DFT results

| crystal | space group | system | method | result |
|---|---|---|---|---|
| Y4Fe2O9 | P21/c | (11-1) surface | r²SCAN | E_surf 1.2 J m-2 |
| orthorhombic BaAg2SiSe4 | Ama2 | hydrogen at an interstitial site (H_i) | r2SCAN+rVV10, against HSE06's band edges | defect formation energy of interstitial hydrogen in the +1 charge state for EF at the top of the valence band 0.65 eV |